Calculated properties

Formula, Symmetry, Case, Functional, Remark, Result
CoAgAl5, R3m, -, PET-OMat-S (machine-learned potential), -, formation energy -0.11 eV atom⁻¹
ordered HfIrCoGa0.5Al0.5, P-4m2, under biaxial strain of -0.8% in the (001) plane, r²SCAN, doubtful, magnetization M 0.25 μ_B/atom
Pb6SnO8, Fm-3m, -, SevenNet-0 (machine-learned potential), -, B_0 82 GPa
Ni3Fe4, I4/mmm, -, mBEEF, -, DOS within ~0.2 eV of E_F 0.962 states/eV per atom; degree of spin polarisation around E_F -71.50 %; max. atomic spin moment m_s 2.850 Bohr magnetons